According to MACE-MPA-0 (machine-learned potential), Mo3WN4 [Fmm2] has a formation energy of -0.34 eV/atom. At the PBE level, VMoSe5 [I4mm] shows a formation energy of -0.06 eV/atom. According to vdW-DF-C09, Nb6TaN7 [R-3m] (remark: doubtful: it includes the strain energy of another functional's geometry) has a formation energy of -1.44 eV/atom. At the LDA level, AlAg2Co2Sb [P3m1] (remark: doubtful: it includes the strain energy of another functional's geometry) shows a formation energy of 0.17 eV/atom. At the revPBE level, NbTaP2 [Pc] (Pc ordering, 38% unlike pairs) (remark: doubtful: it includes the strain energy of another functional's geometry) shows a formation energy of -0.95 eV/atom. At the PBE level, VMnP2 [P-3m1] shows a formation energy of -0.66 eV/atom. At the r2SCAN level, Al4Ti8CN3 [P-3m1] shows a formation energy of -1.18 eV/atom. At the MACE-MPA-0 (machine-learned potential) level, Au5Ca [F-43m] shows a formation energy of -0.41 eV/atom. At the revTPSS level, AlAg3 [I4/mmm] (remark: doubtful: it includes the strain energy of another functional's geometry) shows a formation energy of -0.08 eV/atom. At the SevenNet-l3i5 (machine-learned potential) level, TiHf4C5 [R-3m] shows a formation energy of -0.96 eV/atom. According to PBE+D3(BJ), SnZrSe4 [P2/m] has a formation energy of -0.79 eV/atom. According to LDA, Ga6PAs5 [Cm] (remark: doubtful: it includes the strain energy of another functional's geometry) has a formation energy of -0.34 eV/atom. According to r2SCAN, BaTiO2S [Pm] (remark: doubtful: it includes the strain energy of another functional's geometry) has a formation energy of -2.79 eV/atom. At the AM05 level, B2 ZnAu [Pm-3m] shows a formation energy of -0.22 eV/atom. When ZnAu (Pm-3m) is measured, the formation enthalpy is -46.1 kJ/mol, or -0.239 eV/atom (298 K). According to SevenNet-l3i5 (machine-learned potential), HfSn2GeO8 [Pm] has a formation energy of -2.02 eV/atom. According to SevenNet-0 (machine-learned potential), Nb2SrBaO6 [P4/mmm] has a formation energy of -2.80 eV/atom. At the PBE+U level, Sr3VIr2O9 [P63/mmc] shows a formation energy of -2.30 eV/atom. At the PET-OMat-S (machine-learned potential) level, NbHf2TaC4 [Pmmm] shows a formation energy of 0.10 eV/atom. According to vdW-DF-cx, Sc4YN5 [R-3m] (remark: doubtful: it includes the strain energy of another functional's geometry) has a formation energy of -2.32 eV/atom. At the PBE level, Ag3InO2 [R-3m] shows a formation energy of -0.20 eV/atom. According to revTPSS, rock-salt AlSb [Fm-3m] has a formation energy of 0.04 eV/atom. Measurements on AlSb (F-43m) find a formation enthalpy of -12.034 kcal/mol (298 K). At the r2SCAN level, TiHf3O8 [Amm2] (remark: doubtful: it includes the strain energy of another functional's geometry) shows a formation energy of -3.69 eV/atom. At the r2SCAN level, Sn3Ag5Au4 [P3m1] (remark: doubtful: it includes the strain energy of another functional's geometry) shows a formation energy of -0.02 eV/atom. According to r2SCAN, SnMg2GeO4 [Cm] (remark: doubtful: it includes the strain energy of another functional's geometry) has a formation energy of -1.95 eV/atom. According to PBEsol, AgNaClBr [R3m] has a formation energy of -1.07 eV/atom. At the r2SCAN level, MoTiCa2O6 [Fm-3m] (remark: doubtful: it includes the strain energy of another functional's geometry) shows a formation energy of -2.97 eV/atom. According to MACE-MPA-0 (machine-learned potential), Fe6TeSe5 [R32] (remark: doubtful: it relaxed to a cell whose proportions differ from the given one's by over 8%) has a formation energy of -0.09 eV/atom. According to LDA, MnFeCo6 [P4/mmm] (remark: doubtful: it includes the strain energy of another functional's geometry) has a formation energy of 0.03 eV/atom. According to WC, HfZrBa2O6 [P4/mmm] (remark: doubtful: it includes the strain energy of another functional's geometry) has a formation energy of -3.53 eV/atom. At the r²SCAN+rVV10 level, SnHfMg4O8 [C2/m] shows a formation energy of -2.92 eV/atom. According to r²SCAN+rVV10, Sn4Si4C5Ge3 [P3m1] (remark: doubtful: it includes the strain energy of another functional's geometry) has a formation energy of 0.48 eV/atom. According to r2SCAN, VHfO4 [R-3m] has a formation energy of -3.04 eV/atom.